First-principles data

crystal; space group; case; theory; remark; result; experiment
Sc2TeSe2; Imm2, #44; -; r2SCAN+rVV10; -; magnetic moment per atom 0.0 μB/atom; -
Hf2Zr4C4O3; P21/m, #11; (001) surface plane; DFT-PBEsol; -; specific surface energy 0.2 J/m2; -
Pt8Zr33N30; P-1, #2; -; DFT-r2SCAN; -; ΔH_f -1.7 eV per atom; -
Mn2FeGa2Al; Cmmm, #65; (010) surface plane; DFT-r2SCAN; -; DFT-r2SCAN adsorption energy of atomic hydrogen 0.01 eV; -
SrSO4; P21/c, #14; -; HSEsol; -; calculated band gap 8.1 eV; -
BaSi; Cmcm; -; DFT-r2SCAN; -; "ρ 4.34 g/cm^3; ΔE vs. competing phases -30 meV atom⁻¹; cohesive energy per atom 3.88 eV per atom; D(E_F) 0.24 per eV per atom"; density 4.433 g/cm³ (X-ray)
LiAu5; P6/mmm, #191; -; DFT-r2SCAN; -; ΔH_f -0.2 eV per atom; -
Ta2Ga2N; P63/mmc; -; DFT-r2SCAN; -; bulk modulus K 186 GPa; -
1T-FeTe2; P-3m1, #164; -; r2SCAN+rVV10; -; magnetic moment per atom 0.0 μB/atom; -
Mg17Co3O20; I4/m, #87; -; DFT-HSE06; -; volume per atom 9 A^3/atom; -
Ti2OsAl; Pmma, #51; -; DFT-r2SCAN; -; magnetic moment per atom 0.0 μB/atom; -
B1 SrO; -; -; HSEsol; -; ΔH_f -2.9 eV per atom; formation enthalpy -592 kJ/mol (NaCl type, 298 K)
NaTaS2; P-6m2; (0001) surface; DFT-r2SCAN; -; ionisation energy 2.0 eV; -
BaRuO4; I41/amd; -; DFT-r2SCAN; -; calculated band gap 1.2 eV; -
W5Re2C7; Amm2; -; DFT-PBEsol; -; ΔH_f -0.2 eV per atom; -
TiNi2Si2; I4/mmm; (103) surface; DFT-r2SCAN; -; specific surface energy 1.7 J/m2; -
Heusler Ru2NbAl; -; (210) surface plane; DFT-r2SCAN; -; specific surface energy 3.1 J/m2; -
ScHfRe3Al; R3m, #160; -; DFT-r2SCAN; -; calculated band gap 0.0 eV; -
AgMg2InS4; I-42m, #121; -; DFT-HSE06; -; "calculated minimum direct energy gap 2.85 eV; calculated band gap in the presence of spin-orbit coupling 2.84 eV"; -
Mg25Al2O28; C2/m, #12; (112) surface plane; DFT-r2SCAN; may be polar; specific surface energy 1.2 J/m2; -
Cs2O; Fd-3m, #227; -; r2SCAN+rVV10; -; "shear modulus G 7 GPa; Young's modulus E 17 GPa"; -
LiSrCaZnPN4; P21, #4; -; DFT-r2SCAN; -; ΔH_f -0.9 eV per atom; -
Na3Li12ScV15O45(BO3); P1; -; DFT-PBEsol; -; bulk modulus K 31 GPa; -
Mg2FeIr2; C2/m; -; DFT-r2SCAN; -; "shear modulus G 49 GPa; Young's modulus E 131 GPa"; -
Na8Ag3Cd; P422, #89; -; DFT-PBEsol; -; "ρ 3.20 g/cm^3; ΔE vs. competing phases 32 meV atom⁻¹; D(E_F) 0.35 per eV per atom"; -
RbYO2; R-3m; -; DFT-HSE06; -; "calculated minimum direct energy gap 5.34 eV; calculated band gap in the presence of spin-orbit coupling 5.14 eV"; -
FeAl; P21/m, #11; (010) surface plane; DFT-r2SCAN; -; specific surface energy 1.7 J/m2; -
NaMgWN3; C2/m, #12; -; DFT-r2SCAN; -; magnetic moment per atom 0.0 μB/atom; -
Y(SeH)Se; Pmn21, #31; -; DFT-HSE06; -; calculated band gap 3.0 eV; -
Ba2Ta7O8S2; I4/mmm, #139; -; DFT-r2SCAN; -; "ρ 9.94 g/cm^3; ΔE vs. competing phases 22 meV atom⁻¹; cohesive energy per atom 7.03 eV per atom; D(E_F) 0.14 per eV per atom"; -
Ca2La3N4; C2/m, #12; (201) surface plane; DFT-r2SCAN; -; specific surface energy 0.7 J/m2; -
Hf2Ta4Rh7Sb6As; P1, #1; -; DFT-r2SCAN; -; "ρ 10.66 g/cm^3; ΔE vs. competing phases 13 meV atom⁻¹; cohesive energy per atom 5.74 eV per atom"; -